Calculated properties

formula	symmetry	system	functional	remark	result
YSi3	I4/mmm	In-on-Y substitution (17-fold site), 1 in 8	r²SCAN	-	lattice constant a 7.216 Å; lattice constant c 10.94 Å; mean distance from the doped site to its 17 nearest neighbours 3.313 Å; change in volume per atom 0.828 %
ordered Mg0.8Cd0.2Te(11-20) surface	R3m	6.8 Å film	HSE	-	calculated band gap 2.95 eV
ordered In0.5Ga0.5As(110) surface	Amm2	8.7 Å film	GGA-PBEsol	-	surface energy 0.45 J/m2
ordered AgCuAl0.5In0.5GaSe2Te2	C2	-	r²SCAN	-	mean electron mass 0.09 m_e
Ti2Ga5	P4/mbm	(100) surface, 18.1 Å film	r2SCAN+SOC	-	work function 3.92 eV
BiSbSeTe2	R-3m	ultrathin sheet, 2 layers	rVV10	-	cleavage energy 0.42 J/m2
SnSi5	Cmc2_1	neutral Sn self-interstitial, 36-atom cell	HSE	-	density of states within about 0.4 eV of the Fermi level 0.128 states/eV per atom
Ba3Hf2VO9	P-3m1	neutral vanadium-on-Hf antisite defect, 30-atom cell	r²SCAN	-	net spin moment of the cell 3 μB
C15 Mg2Th	-	La-on-Th substitution, 1 in 8	r²SCAN	-	density of states within about 0.4 eV of the Fermi level 0.911 states/eV per atom
ZrTiZnGa(100) surface	I-4m2	6.2 Å film	r²SCAN	-	mean distance to the nearest neighbour 2.802 Å; distance between the film's outermost nuclei 4.276 Å; shortest distance between two atoms 2.779 Å
RuIr(10-10) surface	P-3m1	9.4 Å film	r2SCAN+rVV10	doubtful: it includes the strain energy of another functional's geometry	surface energy 3.39 J/m2
ordered Rb0.5K1.5CuAs	Pm	neutral As vacancy defect (8-fold site), 32-atom cell	r²SCAN	-	calculated gap between filled and empty levels 0.193 eV
ZrTeS2	Pm	-	rMS-RPBEl	-	density of states within about 0.4 eV of the Fermi level 0.146 states/eV per atom
ordered MoS1.25Se0.5Te0.25	P3m1	-	PBE0	-	calculated widest gap near the Fermi level 0.764 eV; calculated gap between filled and empty levels 0.764 eV
SrPtAlGaSi	C2	-	GGA-PBEsol	-	calculated band gap 0.00 eV
SrYSb	I4/mmm	P-on-Sb substitution, 10% P	HSE	-	density of states within about 0.4 eV of the Fermi level 0.750 states/eV per atom
ordered LaP0.8As0.2	-	(001)-oriented film, about 11 Å thick ({110} on the underlying cubic axes), with Ce for the outermost La	vdW-DF-cx+U	-	density of states within about 0.2 eV of the Fermi level 2.001 states/eV per atom; spin polarisation near the Fermi level 81.15 %; largest spin moment on one atom 0.770 μB
Ti3TaRu2	P4/mmm	-	SevenNet-l3i5 (machine-learned potential)	-	energy of formation -0.50 eV/atom
NaMg2AlSe3S	Cm	-	GGA-PBEsol	-	volume 25.1 Å³/atom
Sn4AsTe7	P-3m1	-	OFR2	-	density of states within about 0.4 eV of the Fermi level 0.447 states/eV per atom
YNiCuZn(11-20) surface	R3m	6.2 Å film	GGA-PBEsol	-	work function 4.02 eV
Li14P2N6O3	P-3	neutral N vacancy defect, 25-atom cell	r²SCAN	-	largest shift of a host atom 0.182 Å
CrNiN2	I-42d	-	GGA-PBEsol	doubtful	lattice constant a 4.280 Å; lattice constant c 8.578 Å
RhPdAs(100) surface	P4/nmm	5.8 Å film	HISS	doubtful: it includes the strain energy of another functional's geometry	surface energy 1.49 J/m2